First-principles data

[r2SCAN+rVV10] B4AsP3 in Pmn21: volume = 12.1 Å³/atom
[r2SCAN+rVV10] TiCu2RaS4 in P2221: net spin moment = 0.00 μB/atom
[r2SCAN meta-GGA] MnMo3Si8 in C2/m: bulk elastic modulus = 204 GPa
[HSE06 hybrid DFT] K15Ga15O28NH2F3 in P1: volume = 15.5 Å³/atom
[r2SCAN, against HSE06's band edges] Bi4Ca12K3Se3Br9 in R32, Na_Ca defect: min(ET − EV, EC − ET) for the deepest defect level = 0.29 eV, acceptor charge transition level referenced to the VBM = 0.29 eV, defect capture barrier Eb (classical) = 1.46 eV, acceptor-related photoluminescence band maximum ħω_max = 1.59 eV
[r2SCAN+rVV10] PdLaSb in P63/mmc: bulk elastic modulus = 89 GPa
[r2SCAN meta-GGA] WEr4N4 in P4/nmm, isolated O solute atom: E_sol(O_N) = -7.41 eV, enthalpy of solution of O substituting for N at the solubility limit = -0.30 eV, volume change per O atom substituting for N = -2.6 Å³
[r2SCAN meta-GGA] Ga3Sc3ZnO10 in P2/m: volume = 11.1 Å³/atom
[r2SCAN+rVV10] RhTlTe2 in R-3m: ρ = 8.89 g cm⁻³, E_hull (compound itself excluded from the hull) = 49 meV atom⁻¹, E_coh = 3.66 eV per atom, DOS at EF = 0.53 per eV per atom
[r2SCAN+rVV10] antiperovskite InLa3O in Pm-3m: modulus of rigidity (G) = 41 GPa, elastic modulus = 105 GPa
[r2SCAN meta-GGA] Ti16PtMg15O48 in P1: volume = 10.3 Å³/atom
[r2SCAN meta-GGA] Hf5CsN6 in R-3m: ρ = 11.50 g cm⁻³, E_hull (compound itself excluded from the hull) = 87 meV atom⁻¹, E_coh = 6.75 eV per atom, DOS at EF = 0.21 per eV per atom